formula  space group  functional  remark  formation energy [eV/atom]
GaAlNSb  Pmm2  PET-MAD-S 1.6 (machine-learned potential)  -  -0.23
NaKH2Se2  Pm, monoclinic  PBEsol  doubtful: it includes the strain energy of another functional's geometry  -0.61
BiSbTe3  C2/m, monoclinic  LDA  doubtful: it includes the strain energy of another functional's geometry  -0.11
LiKGe2  Imm2, orthorhombic  PBEsol  -  0.16